1. HNEt2 adsorbed on bare TiN(100), coverage 0.86 per nm², intact: r²SCAN+rVV10 slab deformation energy 0.09 eV, molecular deformation energy on adsorption 0.12 eV, interaction energy of the strained adsorbate and surface in the distortion/interaction analysis -1.36 eV, nonlocal dispersion contribution to the adsorption energy -0.44 eV
2. CO2 on the dehydroxylated, siloxane-bridged α-quartz SiO2(0001) surface, not dissociated, surface concentration 0.70E14 cm-2: r²SCAN+rVV10 slab deformation energy 0.00 eV, molecular deformation energy on adsorption 0.00 eV, interaction energy of the strained adsorbate and surface in the distortion/interaction analysis -0.22 eV, nonlocal dispersion contribution to the adsorption energy -0.12 eV, change in zero-point vibrational energy on adsorption 0.02 eV, ω_max of the adsorbate (harmonic) 2412 cm-1
3. H2O adsorbed on GaAs(100)-(2×2), ending in As-S pairs, not dissociated, surface concentration 0.78E14 cm-2: r²SCAN+rVV10 slab deformation energy 0.01 eV, molecular deformation energy on adsorption 0.01 eV, interaction energy of the strained adsorbate and surface in the distortion/interaction analysis -0.47 eV, nonlocal dispersion contribution to the adsorption energy -0.11 eV, change in zero-point vibrational energy on adsorption 0.05 eV, ω_max of the adsorbate (harmonic) 3846 cm-1
4. adsorbed ethanol on the bare (111) surface of platinum, not dissociated, surface concentration 0.94E14 cm-2: r²SCAN+rVV10 slab deformation energy 0.03 eV, molecular deformation energy on adsorption 0.03 eV, interaction energy of the strained adsorbate and surface in the distortion/interaction analysis -0.89 eV, nonlocal dispersion contribution to the adsorption energy -0.34 eV